First-principles data

## cubic GeC2N4 (Pn-3m, cubic), at the lattice parameters of SiC2N4
PBEsol results
theoretical electronic band gap: 4.63 eV

## orthorhombic Ga3In2P2As3 (Imm2, orthorhombic), +2% biaxial (001) strain at constant perpendicular cell length
v2-sregTM results
theoretical minimum vertical band gap: 0.414 eV

## rhombohedral ZrTe2 (R-3m, rhombohedral)
r²SCAN+D3(BJ) results
remark: without LO-TO splitting
top zone-centre optical mode: 215 1/cm

## Y3GaO (Pm-3m)
BEEF-vdW results
ν_VRH: 0.263
longitudinal sound speed in the polycrystalline material: 5.136 km s⁻¹
speed of sound (shear waves, polycrystal): 2.913 km s⁻¹
Debye temperature ΘD from the average sound velocity: 349.7 K

## BaCaAu2 (P4/mmm)
PBEsol results
remark: without LO-TO splitting
top zone-centre optical mode: 180 1/cm

## tetragonal Al3Ga2InP6 (P-4m2, tetragonal)
PET-OMAD-S (machine-learned potential) results
E_f: -0.44 eV/atom

## tetragonal BiYO4 (I4_1/amd, tetragonal)
r²SCAN+D3(BJ)-ATM results
mean atomic volume: 15.5 Å3/atom

## cubic Fe (Fm-3m, cubic), at 5 GPa
LDA results
remark: doubtful
bulk modulus B0: 367 GPa
expt.: Fe (Im-3m) at ambient pressure: bulk modulus = 173 GPa (single crystal, from single-crystal elastic constants)

## rhombohedral BiY6O12 (R-3, rhombohedral), -4.5% biaxial (11-20) strain at constant perpendicular cell length
r2SCAN results
average nearest-neighbor distance: 2.125 Å
smallest first-neighbour distance of oxygen: 2.035 Å
distance from oxygen to the furthest atom in its first coordination sphere: 2.304 Å

## rhombohedral Pb2AgLiI6 (R3, rhombohedral), at 8 GPa
PET-OMat-S (machine-learned potential) results
mean atomic volume: 30.3 Å3/atom

## AgCu2Bi (Pmmn)
HSE06 results
remark: without LO-TO splitting
top zone-centre optical mode: 179 1/cm

## cubic Ru3FeSc4 (Im-3m, cubic)
MS0 results
electronic density of states near the Fermi level (within about 0.4 eV): 0.696 states/eV per atom
spin polarization near the Fermi level: -29.60 %
max. atomic spin moment ms: 2.864 μB

## In2SeBr4 (I4/mmm)
rev-vdW-DF2 results
directionally averaged hole effective mass (harmonic mean): 0.401 mₑ
Hill shear modulus: 7.08 GPa
Young's modulus (Voigt–Reuss–Hill average): 18.28 GPa
elastic stiffness constant C11: 29.74 GPa
elastic stiffness constant C12: 8.61 GPa

## monoclinic AuCuTlRbI4 (C2, monoclinic), uniaxial strain ε = +0.5% along [100]
HSE12s results
frequency of the lowest Γ-point optical mode (negative values denote imaginary frequencies): 19.50 1/cm

## triclinic NiK4Sb2S8 (P-1, triclinic), at the lattice parameters of K4NiP2S8
HSE06 results
theoretical minimum vertical band gap: 2.795 eV

## VW2C2N (Amm2)
PBEsol results
remark: without LO-TO splitting
top zone-centre optical mode: 693 1/cm